1. Rb2K2CdBi2 in R-3m, No. 166: r2SCAN lowest zone-center optical phonon frequency (negative if imaginary) 17.56 1/cm, average κL at 300 K 0.612 W/mK, in-plane (⊥ c) lattice thermal conductivity at 300 K 0.632 W/mK, phonon thermal conductivity along the c-axis at 300 K 0.573 W/mK, direction-averaged lattice contribution to the thermal conductivity at 300 K with every element isotopically pure 0.613 W/mK
2. ZnHg3SeTe3 in R3m: PBEsol atomic volume 31.3 Å^3/atom
3. Pd3Ag in R-3m: PBEsol density of states within about 0.4 eV of the Fermi energy 0.978 states/eV per atom
4. MgCd2S2Se in Imm2, No. 44: PBEsol lowest zone-center optical phonon frequency (negative if imaginary) 48.57 1/cm
5. AuSbO2 in P21/m, No. 11: PBEsol bulk modulus 48 GPa
6. WRh4 in I4/m, No. 87: PBEsol computed electronic band gap 0.00 eV
7. K3ZnF6 in P-1, No. 2, -1.5% biaxial strain in the (001) plane: PET-MAD-S 1.6 (machine-learned potential) (remark: without LO-TO splitting) highest phonon wavenumber at q = 0 (without LO–TO splitting) 486 1/cm
8. Nb8Al in Fmmm, No. 69: r2SCAN+D3(BJ) atomic volume 17.5 Å^3/atom
9. W5Ru in Cmmm, No. 65: HSE06 computed electronic band gap 0.00 eV
10. TaW3Mo3Al in R3, No. 146, on the lattice of TaNb3Mo3Al: PBEsol ab-plane electron-phonon resistivity at 300 K 57.23 μΩ·cm, phonon-limited electrical resistivity ρc at 300 K 57.23 μΩ·cm, electron-phonon coupling strength λ 0.925, electronic mean free path at T = 300 K 2.129 nm
11. TiZr2Se3S3 in P1, No. 1: MACE-MPA-0+D3(BJ) (machine-learned potential) atomic volume 22.3 Å^3/atom
12. LuNi4In in F-43m, No. 216: LAK (remark: doubtful: it includes the strain energy of another functional's geometry) formation energy per atom -0.27 eV per atom
13. YSc3As3S in Amm2, No. 38: r2SCAN+rVV10 (remark: doubtful: it includes the strain energy of another functional's geometry) ΔH_mix relative to Sc4As3S (Cmmm) and Y4As3S (Cmmm) 12.13 meV/atom
14. double perovskite LiLa2NbO6, +0.5% biaxial strain in the (001) plane: MACE-MPA-0 (machine-learned potential) atomic volume 13.3 Å^3/atom
15. Mn2GaC in P63/mmc, No. 194, on the lattice of Mo2GaC: HSE06 lowest zone-center optical phonon frequency (negative if imaginary) 75.61 1/cm
16. Y2NiCu in Amm2, No. 38: HSE06 lowest zone-center optical phonon frequency (negative if imaginary) 118.5 1/cm